First-principles data

We ran HSE06 on zinc on the germanium site in rutile germanium dioxide (charge +1, spin 3/2, about C2h symmetry, nucleus: Ge with 6 O at 1.82 to 1.93 Å, 1.93 Å from the atom with the most spin, mean of 2 alike) and found that its ⁷³Ge quadrupolar coupling constant is 19.6 MHz, its quadrupolar asymmetry parameter ηQ is 0.28, its atomic spin population (Voronoi partitioning) is -0.009 electrons, its s contribution to the site's PAW-sphere spin magnetisation is -0.005 electrons, its site-projected net spin of p character (PAW sphere) is -0.009 electrons and its Nd↑ − Nd↓ in the atom's PAW sphere is -0.001 electrons.